Calculated properties

La$_{3}$YO$_{6}$ (P3m1) ((0001) plane strained biaxially by +1%, remaining dimensions unchanged) was studied in HSEsol, where its theoretical minimum direct energy gap equals 5.417 eV.